| Crystal | Space group | Functional | Cell volume per atom [Å³/atom] |
|---|---|---|---|
| Ba2 Cl4 K2 S1 | P2$_1$/c | r2SCAN meta-GGA | 30.5 |